{"formula": "the reactant complex of the gas-phase protolysis Ti(OH)3Cl + H2O → Ti(OH)4 + HCl", "case": "singlet", "xc": "ωB97X-D3(BJ)", "H-Cl distance (bond that the reaction forms) [Å]": 2.59, "H-Cl Mayer bond order (bond that the reaction forms)": 0.03}
{"formula": "reactant complex of the gas-phase reaction HfCpCl3 + Si(NH2)(OSiH3)3 → Hf(NHSi(OSiH3)3)CpCl2 + HCl", "case": "singlet; second reactant: a molecular model of an amino group on oxide; surface modeled: silicon oxynitride", "xc": "ωB97X-D3(BJ)", "H-Cl distance (bond that the reaction forms) [Å]": 2.79, "H-Cl Mayer bond order (bond that the reaction forms)": 0.00}